additional Cl atom in a-W₄N, in one cell, at the most stable site, with nearby atoms W 2.39, W 2.43, W 2.53, W 2.54, W 2.55, W 2.61, W 2.95 Å away, without zero-point energy by RPBE on rescaled r2SCAN geometries (remark: not checked against measurements; a most stable site has a host atom moved to another place, and a lower one may have been missed; a learned potential made the glass) -> energy of solution per solute atom at the most favorable site with respect to gas-phase Cl₂ 1.37 eV
bare monoclinic ZrO2(001), etch step CHF3(g) → CF2 (near the surface, with no covalent bond to it) + F (on 2 Zr) + H (on 1 O) (CHF3 breaking its C-F bond), 1.07 nm² cell by r2SCAN+rVV10 (remark: other bonds change too; the surface is metastable, as it has a lower form) -> r(F-C) at the TS, bond broken 1.89 angstrom, lower bound on the imaginary frequency of the transition state 782 cm⁻¹
Mo₃Al (Pm3̄n), interstitial B atom, most stable site, B next to 5 Mo and 2 Al by r²SCAN -> d_min(B-Mo) 1.94 angstrom, d_min(B-Al) 2.25 angstrom, distance from B to the nearest ideal Mo lattice site 1.52 angstrom
Ni₃Sn₄ (C2/m), averaged over orientations, single crystal with fully diffuse surfaces by r2SCAN + spin-orbit coupling + a Boltzmann size-effect model (remark: not checked against measurements; its bulk resistivity comes from a calculation that missed its lab check) -> line resistivity at 295 K (5 nm CD, aspect ratio 1) 50.2 μΩ·cm, line resistivity at 295 K (10 nm CD, aspect ratio 1) 32.9 μΩ·cm, line resistivity at 295 K (20 nm CD, aspect ratio 1) 24.2 μΩ·cm, line resistivity at 295 K (50 nm CD, aspect ratio 1) 19.0 μΩ·cm